{"compound": "(110)-oriented tetragonal Ir4Mg surface", "space_group": "I4/m, no. 87", "system": "d_slab = 12.9 Å", "method": "r2SCAN+rVV10", "calculated band gap [eV]": 0.00}
{"compound": "(010)-oriented orthorhombic NiPuC2 surface", "space_group": "Amm2, no. 38", "system": "d_slab = 4.5 Å", "method": "HSE03", "calculated band gap [eV]": 0.00}
{"compound": "monoclinic ZrCu2Na2S4", "space_group": "C2/m, no. 12", "method": "HSE12s", "calculated band gap [eV]": 0.91}
{"compound": "(001)-oriented tetragonal Sc4CSn2 surface", "space_group": "I4/mmm, no. 139", "system": "d_slab = 22.2 Å", "method": "HSE06", "calculated band gap [eV]": 0.00}
{"compound": "orthorhombic Sn4NiLa2", "space_group": "Amm2, no. 38", "method": "HSE06", "calculated band gap [eV]": 0.00}
{"compound": "(100)-oriented monoclinic CdSbP surface", "space_group": "C2, no. 5", "system": "d_slab = 6.6 Å", "method": "HSE06", "calculated band gap [eV]": 0.41}
{"compound": "(11-20)-oriented rhombohedral ordered GaP0.2As0.6Sb0.2 surface", "space_group": "R3m, no. 160", "system": "d_slab = 8.1 Å", "method": "HSE06", "calculated band gap [eV]": 1.55}
{"compound": "orthorhombic RuFe3Be4Si4", "space_group": "Imm2, no. 44", "method": "HSE06", "calculated band gap [eV]": 1.16}